DFT results

Q: What does DFT-PBEsol give for In8As3Sb5 (#2)?
A: The lattice constant a is 4.125 Å, the lattice constant b is 9.322 Å and the lattice constant c is 11.08 Å.

Task: estimate the DFT-r2SCAN result for a neutral Y interstitial in YZrAs (I4/mmm) (30-atom cell).
Answer: density of states within about 0.4 eV of the Fermi level 0.689 states/eV per atom

Q: What does WC give for the (010) surface of CoIn2 (Fddd) (9.4 Å film)?
A: The work function is 4.00 eV.

Task: estimate the DFT-HSE06 result for the (100) surface of BaAg2Zn2 (I4/mmm) (4.7 Å film) (remark: doubtful: it includes the strain energy of another functional's geometry).
Answer: surface energy 0.62 J/m²

Q: What does PBEsol+SOC give for the (001) surface of UCrO4 (P21/c) (10.7 Å film)?
A: The largest spin moment on one atom is 2.707 μB and the largest orbital moment on one atom, in size is 0.887 μB.

Q: What does DFT-HSE06 give for CaMg3F8 (#71)?
A: The bulk modulus is 89 GPa.

Task: estimate the DFT-r2SCAN result for substitutional cadmium on the silicon site (Cd_Si) in α-quartz silica (1 in 18).
Answer: substitution energy 11.39 eV

Task: estimate the DFT-PBEsol result for a (100) slab of CdHg2Zn2Te5 (#119) (8.9 Å film).
Answer: surface energy 0.24 J/m²

Q: What does optB88-vdW give for Ru2GeSn (P4/mmm)?
A: The density of states within about 0.4 eV of the Fermi level is 0.339 states/eV per atom.

Q: What does DFT-r2SCAN give for substitutional phosphorus on the oxygen site (P_O) (4-fold site) in strontium orthostannate (#64) (1 in 16)?
A: The net spin moment of the cell is 1 μB and the largest spin moment on one atom is 0.397 μB.

Q: What does SevenNet-0 (machine-learned potential) give for substitutional hafnium on the indium site (Hf_In) in chalcopyrite silver indium telluride (1 in 8)?
A: The substitution energy is -0.10 eV.

Task: estimate the DFT-r2SCAN result for a (100) slab of Zr2PtSi2 (#127) (12.7 Å film).
Answer: density of states within about 0.2 eV of the Fermi level 0.452 states/eV per atom

Task: estimate the LDA (VWN) result for Fr3OI (#194) (remark: doubtful).
Answer: hole mass (harmonic mean over directions) 1.568 m_e

Q: What does DFT-PBEsol give for neutral antisite sulfur on the selenium sublattice (S_Se) (site 1 of 3) in Sc4SSe5 (#12) (30-atom cell, from the pure elements)?
A: The defect formation energy is -0.38 eV.

Q: What does BEEF-vdW give for LaCuIn (#157)?
A: The density of states within about 0.4 eV of the Fermi level is 0.697 states/eV per atom.

Task: estimate the DFT-PBEsol result for a neutral N vacancy (next to 3 Hf, 1 Nb and 2 Ti) in Hf2TiNbN4 (I-4m2) (32-atom cell, from the pure elements) (remark: doubtful).
Answer: defect formation energy 2.84 eV

Task: estimate the DFT-HSE06 result for substitutional arsenic on the nitrogen site (As_N) in rock-salt hafnium nitride (#225) (1 in 27).
Answer: density of states within about 0.4 eV of the Fermi level 0.256 states/eV per atom

Q: What does DFT-HSE06 give for the (11-20) surface of AgCuF6 (R-3) (10.5 Å film) (remark: doubtful)?
A: The largest spin moment on one atom is 1.240 μB.

Q: What does DFT-r2SCAN give for Au substituting for Ag (next to 8 Ag, 1 Pd and 3 Pt) in PtPd2Ag6 (C2/m) (8.33% Au)?
A: The lattice constant a is 8.974 Å, the lattice constant b is 4.063 Å, the lattice constant c is 8.535 Å, the mean distance from the doped site to its 12 nearest neighbours is 2.863 Å and the change in volume per atom is 0.133 %.

Task: estimate the DFT (LDA) result for a (001) slab of SrNi4P2 (#136) (8.7 Å film).
Answer: computed band gap 0.00 eV

Q: What does sX-LDA give for a (100) slab of Cd2SeTe (#129) (6.2 Å film) (remark: doubtful: the step to a band edge, which was taken from another method's bands, may not hold here)?
A: The computed band gap is 0.00 eV.

Task: estimate the DFT-PBEsol result for a (001) slab of B1 neodymium phosphide (11.5 Å film) (remark: doubtful: the run may have ended in a false, metastable or unconverged electronic or spin state).
Answer: surface energy 0.86 J/m²

Task: estimate the DFT-PBEsol result for a neutral potassium vacancy (V_K) in KCuC2 (#131) (32-atom cell).
Answer: net spin moment of the cell 0.999 μB and largest spin moment on one atom 0.069 μB

Task: estimate the DFT-HSE06 result for MnBiVO5 (#1).
Answer: lattice constant a 5.396 Å, lattice constant b 6.952 Å and lattice constant c 7.038 Å